Simulation summary

Within HSE06 at r2SCAN's lattice, P_Si-V_Si in β-Si₃N₄ [No. 176] (charge -3, Cs symmetry, local vibrational mode: the 3rd highest of 3 found about its light atoms, mostly of atoms other than the defect's P, in a phonon gap) (remark: its lab check passed, but had no case like this; further local modes may be missing; may lie within the host's longitudinal optical band) is found to have a harmonic wavenumber of 793 cm^-1.
Within RPBE at r2SCAN's lattice, interstitial Fe next to interstitial H in diamond cubic Si [Fd-3m] (charge +2, Cs symmetry, local vibrational mode: the only one found about its light atoms, an asymmetric Si-H-Si stretch) (remark: further local modes may be missing; rough, as the stretch pulls hard on its neighbours) is found to have an ω_harm (64-site cell, 1 k-point) of 1985 cm^-1.
Within r2SCAN meta-GGA, Cᵢ-Oᵢ in 4H-SiC [No. 186] (4H polytype, charge +2, Cs symmetry, local vibrational mode: the 4th highest of 6 found about its light atoms, mostly of atoms other than the defect's C and O, in a phonon gap) (remark: its lab check passed, but had no case like this; further local modes may be missing) is found to have a harmonic wavenumber of 710 cm^-1 and a harmonic vibrational frequency with carbon-13 substituted for carbon-12 at a neighboring site 1.39 Å from the defect's carbon atom of 697 cm^-1.
Within rev-vdW-DF2, the band of the antisymmetric Hf-Cl stretch of Cl bonded to Hf (mixed with the torsion of OH bonded to Si; one mode per cell) at the reacting site after the step O-H* + HfCl4 → O-HfCl3* + HCl on OH-terminated amorphous SiO₂ (4.1 OH nm⁻²) (1.5 nm² cell) (remark: such values missed their lab check in r2SCAN+rVV10; one small patch, and a learned potential made the glass; the product may have lower forms; less sure, as it couples to atoms that were held) is found to have a harmonic wavenumber of 322 cm^-1.
Within ωB97X-D3(BJ), gaseous RuOCl⁻ (quintet, anion of: chlorooxoruthenium) is found to have a harmonic wave number ν̃ of vibration 1 of 4 in order of increasing energy of 103 cm^-1, a harmonic wave number ν̃ of vibration 2 of 4 in order of increasing energy of 106 cm^-1, a harmonic wave number ν̃ of vibration 3 of 4 in order of increasing energy of 286 cm^-1 and a harmonic wave number ν̃ of vibration 4 of 4 in order of increasing energy of 850 cm^-1.
The band of the symmetric N-H stretch of weakly hydrogen-bonded NH2 bonded to Al (3 modes per cell) at the reacting site after the step N-H* + HfCl4 → N-HfCl3* + HCl on NH₂/H-terminated AlN(101̄0) (one NH₂ on each surface Al, one H on each surface N) (0.9 nm² cell) was studied in DFT (PBEsol) (remark: the product may have lower forms), where its intensity-weighted ⟨ν̃_harm⟩ equals 3354 cm^-1.
Within ωB97X-D3(BJ), gaseous IrFCl (name: chlorofluoroiridium) is found to have a harmonic wave number ν̃ of vibration 1 of 4 in order of increasing energy of 104 cm^-1, a harmonic wave number ν̃ of vibration 2 of 4 in order of increasing energy of 105 cm^-1, a harmonic wave number ν̃ of vibration 3 of 4 in order of increasing energy of 434 cm^-1 and a harmonic wave number ν̃ of vibration 4 of 4 in order of increasing energy of 660 cm^-1.
Within r2SCAN meta-GGA, a Si_Hf center in monoclinic ordered Hf₀.₅Zr₀.₅O₂ [No. 7] (polar orthorhombic phase, Hf and Zr in alternate (001) planes, charge 0, C1 symmetry, local vibrational mode: the 2nd highest of 3) (remark: its lab check passed, but had no case like this; the structure may be metastable in r2SCAN) is found to have a harmonic wavenumber of 931 cm^-1, a harmonic vibrational frequency with silicon-30 substituted for the defect's silicon-28 atom of 919 cm^-1 and a harmonic vibrational frequency with ¹⁸O substituted for ¹⁶O at an O site 1.63 Å from the defect Si atom of 909 cm^-1.
Ca_Al-Hᵢ in α-Al₂O₃ (charge 0, C1 symmetry, local vibrational mode: the highest of 2, mainly a stretch of O-H) was studied in HSE06 at r2SCAN's lattice, where its harmonic wavenumber equals 3488 cm^-1.
Within RPBE at r2SCAN's lattice, B_Mg-B_Mg in cubic MgO [No. 225] (charge 0, C2 symmetry, local vibrational mode: the 3rd highest of 6, shared by the defect's B and B) (remark: its lab check passed, but had no case like this; the structure may be metastable in r2SCAN) is found to have a harmonic wavenumber of 820 cm^-1.
A Hᵢ center in hexagonal La₂O₃ (charge +1, Cs symmetry, local vibrational mode: the 2nd highest of 3, a bend or wag of H across its bond to O) was studied in HSE06 at r2SCAN's lattice (remark: the structure may be metastable in r2SCAN), where its harmonic wavenumber equals 1140 cm^-1.
Fᵢ-Hᵢ in monoclinic InGaZnO₄ [No. 10] (Ga and Zn ordered in rows, charge 0, C1 symmetry, local vibrational mode: the highest of 6, mainly a stretch of O-H) was studied in PBEsol at r2SCAN's lattice, where its ω_harm (84-site cell, 1 k-point) equals 3411 cm^-1.
The band of the rock of CH3 bonded to Si (mixed with the antisymmetric Si-C stretch of CH3 bonded to Si; the 3rd highest in wavenumber of 3 such; 3 modes per cell) at the reacting site after the step Ge-H* + SiMe3(NMe2) → Ge-SiMe3* + HNMe2 on hydrogen-terminated germanium (100)-(2×1) with one hydrogen atom at each end of every dimer (1.3 nm² cell) was studied in rev-vdW-DF2 (remark: the product may have lower forms), where its intensity-weighted ⟨ν̃_harm⟩ equals 676 cm^-1.
Within PBEsol at r2SCAN's lattice, P on Si's site next to a vacancy of Zr in ZrSiO4 [I41/amd] (charge -3, C2v symmetry, local vibrational mode: the highest of 2) (remark: its lab check passed, but had no case like this) is found to have a harmonic wavenumber of 1170 cm^-1.
gaseous W(O)H⁺ (triplet, cation of: hydridooxotungsten) was studied in ωB97X-D3(BJ), where its harmonic wave number ν̃ of vibration 1 of 3 in order of increasing energy equals 680 cm^-1, its harmonic wave number ν̃ of vibration 2 of 3 in order of increasing energy equals 1174 cm^-1 and its harmonic wave number ν̃ of vibration 3 of 3 in order of increasing energy equals 2113 cm^-1.